Calculated properties

CdNa<sub>2</sub>SiSeS<sub>3</sub> [Cm] | r²SCAN+D3(BJ) (remark: doubtful: it includes the strain energy of another functional's geometry) | Na<sub>2</sub>CdSiSe<sub>4</sub>–Na<sub>2</sub>CdSiS<sub>4</sub> mixing energy (I-42m endmembers as reference): 2.578 meV/atom
CdNa<sub>2</sub>SiSe<sub>2</sub>S<sub>2</sub> [C2] | r²SCAN+D3(BJ) (remark: doubtful: it includes the strain energy of another functional's geometry) | Na<sub>2</sub>CdSiSe<sub>4</sub>–Na<sub>2</sub>CdSiS<sub>4</sub> mixing energy (I-42m endmembers as reference): 3.584 meV/atom